DFT results

With r2SCAN+rVV10, we obtain for the reaction Sb(CH3)3(g) → Sb(CH3)2* + CH3* (dissociative adsorption; Sb(CH3)2 goes to the In atom and CH3 to the P atom) at the two atoms of one dimer (bare In and bare P) on clean InP(001)-(2×4) in the mixed-dimer model (lateral cell area of 2.77 nm²) a length of the newly formed Sb-In bond in the product of 2.81 Å and a length of the newly formed C-P bond in the product of 1.86 Å.